| Formula | Case | Method | Remark | Direct multiphonon capture cross-section at 300 K (electron capture at charge 0) [cm²] |
|---|---|---|---|---|
| m-hafnium(IV) oxide | interstitial lithium atom, total spin moment of 1 μB in the 0 charge state and 0 μB in the -1 charge state | r2SCAN + one-dimensional multiphonon theory with HSE06 coupling | one charge is never the lowest (negative U); one charge would lose its carrier to a band; near or past the s-wave limit, so it only shows fast capture; such values missed their lab check badly, and real capture can be far faster | 5.1e-17 |